DFT results

* tetragonal BaAu$_3$Si(100) surface (space group I4mm, tetragonal), 9.3 Å slab: HSE06 hybrid DFT (remark: doubtful: it includes the strain energy of another functional's geometry) surface energy σ 0.66 J/m²
* trigonal ordered K$_{0.5}$Na$_{0.5}$CuTe(11$\bar{2}$0) surface (space group P$\bar{3}$m1, trigonal), 4.4 Å slab: DFT-LDA (remark: doubtful: it includes the strain energy of another functional's geometry) surface energy σ 0.50 J/m²
* monoclinic ordered Ge$_{0.75}$Si$_{0.25}$C(010) surface (space group Cm, monoclinic), 9.8 Å slab: mBEEF (remark: doubtful: it includes the strain energy of another functional's geometry) surface energy σ 1.01 J/m²
* Ti2Au2C (space group R-3m), (10-11) surface, 10.5 Å film: PET-MAD-S 1.6 (machine-learned potential) surface energy σ 1.75 J/m²
* rhombohedral Cd$_2$In$_2$O$_5$(11$\bar{2}$0) surface (space group R3m, rhombohedral), 5.3 Å slab: DFT (PBEsol) surface energy σ 0.93 J/m²
* monoclinic CoPdNi(100) surface (space group C2/m, monoclinic), 21.3 Å slab: PET-OMat-S (machine-learned potential) surface energy σ 1.75 J/m²
* Sr2CaAg3 (space group P-3m1), (10-10) surface, 13.9 Å film: DFT-LDA (remark: doubtful: it includes the strain energy of another functional's geometry) surface energy σ 0.90 J/m²
* tetragonal ordered Ta$_{0.5}$Nb$_{0.5}$C(001) surface (space group I4$_1$/amd, tetragonal), 6.7 Å slab: PET-OMAD-S (machine-learned potential) surface energy σ 1.59 J/m²
* NbFeGe (space group Pnma), (100) surface, 12.5 Å film: DFT-LDA (remark: doubtful: it includes the strain energy of another functional's geometry) surface energy σ 2.88 J/m²
* tetragonal Mg$_5$Ga$_4$Al$_4$(110) surface (space group I4/m, tetragonal), 7.7 Å slab: r2SCAN meta-GGA surface energy σ 0.90 J/m²
* rhombohedral Co$_7$Pt$_6$(10$\bar{1}$1) surface (space group R$\bar{3}$m, rhombohedral), 8.1 Å slab: r2SCAN meta-GGA surface energy σ 1.94 J/m²
* tetragonal FePt$_4$Pd(110) surface (space group P4/mmm, tetragonal), 3.9 Å slab: EAM (force field) surface energy σ 2.44 J/m²
* Sn3BiTe4 (space group R-3m), (10-10) surface, 5.3 Å film: HSE06 hybrid DFT (remark: doubtful: it includes the strain energy of another functional's geometry) surface energy σ 0.13 J/m²
* Nb2CrMn (space group Fm-3m), (110) surface, 4.3 Å film: r2SCAN meta-GGA surface energy σ 2.14 J/m²
* orthorhombic GdSeO$_3$Cl(010) surface (space group Pnma, orthorhombic), 3.5 Å slab: DFT (PBEsol) surface energy σ 0.43 J/m²
* Nb2WCN2 (space group P-6m2), (11-20) surface, 5.9 Å film: r2SCAN+SOC (remark: doubtful: it includes the strain energy of another functional's geometry) surface energy σ 2.93 J/m²